Calculated properties

Calculations on Mg₂ZnTe₃ [#9] with r2SCAN+rVV10 yield a computed band-gap energy of 2.60 eV.